Calculated properties

Crystal  Symmetry  Case  Method  Result
CdSb2S4  C2/m, No. 12  -  r²SCAN+rVV10  net magnetic moment μ 0.00 μ_B/atom
ZrCuSiAs-type LaMnAsO  P4/nmm  interstitial H  r²SCAN  binding energy of an extra hydrogen atom to the host lattice -0.82 eV; partial atomic volume of a single added H atom 1.5 Å3; change in total magnetization of the cell upon insertion of one H atom 1 Bohr magnetons